Simulation summary

| crystal | space group | case | theory | remark | result |
|---|---|---|---|---|---|
| ordered Sr0.8Ca0.2S | I4/mmm, #139 | neutral hydrogen interstitial, supercell size: 30 atoms | PBEsol | - | total spin magnetic moment of the cell 1 μB; maximum local spin moment 0.411 μB |
| Mo3VSe8 | Pmm2 | S substituting for Se (site 2 of 4), 12.5% S | HSE06+D3(BJ) | - | near-Fermi-level density of states (DOS, window half-width ≈ 0.4 eV) 0.206 states/eV per atom |
| ordered CrTi2Ta0.5Nb0.5N4 | C2/m, #12 | - | HSE06 | - | magnetic moment per atom 0.28 μB/atom |
| V6Ni7 | R-3m, #166 | neutral vanadium vacancy (14-fold site), Ni-rich environment, 52 atoms per supercell | MACE-MPA-0 (machine-learned potential) | - | defect formation enthalpy ΔH_f 1.95 eV |
| ordered ZrI0.5Cl0.5Br2 | Amm2, #38 | - | SCAN+rVV10 | - | E_f -1.76 eV/atom |
| Sc4RhPd2Ga | R-3m, #166 | (10-10) face, film 5.3 angstroms in thickness | PBEsol | - | near-Fermi-level density of states (DOS, window half-width ≈ 0.2 eV) 0.862 states/eV per atom |
| ordered HgSe0.6Te0.4 | Imm2, #44 | (010) face, film 11.1 angstroms in thickness | HSEsol | - | theoretical bandgap energy 0.78 eV |
| Zr2NiGeSi | C2/m, #12 | - | SevenNet-l3i5 (machine-learned potential) | - | bulk modulus K 150 GPa |
| TaNiCu | P-6m2 | - | LDA | - | theoretical bandgap energy 0.00 eV |
| Nb6Al7 | R-3m, #166 | cobalt on the aluminum site (6-fold site), substituted fraction x = 1/28 | MACE-MPA-0 (machine-learned potential) | - | ΔE_sub -0.31 eV |
| ordered Ge0.75Si0.25 | Pm, #6 | neutral silicon vacancy (site 3 of 4), Si-rich environment, 64 atoms per supercell | PBEsol | doubtful | defect formation enthalpy ΔH_f 1.98 eV |
| KNaZnO2 | C2/c, #15 | (010) face, film 9.6 angstroms in thickness | r2SCAN | - | surface formation energy 0.75 J/m^2 |
| Bi2S3 | P-1, #2 | neutral bismuth vacancy (site 3 of 3), supercell size: 30 atoms | TASK | doubtful | total spin magnetic moment of the cell 0.332 μB; maximum local spin moment 0.047 μB |
| NbIrB3 | Cmcm, #63 | - | r2SCAN | - | volume 9.6 Å3/atom |
| Pd2P | Fm-3m, #225 | (311) face, film 8.5 angstroms in thickness | vdW-DF3-opt2 | - | work function Φ 5.04 eV |
| CdCN2 | R-3m | (11-20) surface, 15.9 Å film | PBEsol | - | CBM depth below vacuum 2.76 eV |
| Sr2La4Sn3O2 | I4/mmm, #139 | - | MACE-MPA-0 (machine-learned potential) | without LO-TO splitting | maximum zone-center phonon frequency (no LO-TO splitting) 233 1/cm |
| Hf6ZrC3N4 | C2/m, #12 | - | optB88-vdW | - | near-Fermi-level density of states (DOS, window half-width ≈ 0.4 eV) 0.205 states/eV per atom |
| BaHfP2O8 | C2/m | - | CAM-B3LYP | - | theoretical bandgap energy 9.96 eV |
| Cu2ZnSnS4 | I-42m | Mn substituting for Cu, 1 in 8 | PBEsol+DMFT | - | max. long-lived d moment (PM state) 4.746 μB; maximum equal-time d-shell moment 4.774 μB |
| C3NH5Br | - | sheet | r2SCAN+D3(BJ)-ATM | - | CBM depth below vacuum 2.91 eV |
| NbPt3Al2 | P4/mmm, #123 | (101) face, film 8.2 angstroms in thickness | HSE06 | - | near-Fermi-level density of states (DOS, window half-width ≈ 0.2 eV) 0.338 states/eV per atom |
| Ir2ZnAl | Fm-3m, #225 | (110) face, film 12.7 angstroms in thickness | r2SCAN | doubtful | near-Fermi-level density of states (DOS, window half-width ≈ 0.2 eV) 0.463 states/eV per atom |
| Ag12AlGa5 | P-62m, #189 | - | WC | doubtful: it includes the strain energy of another functional's geometry | E_f -0.08 eV/atom |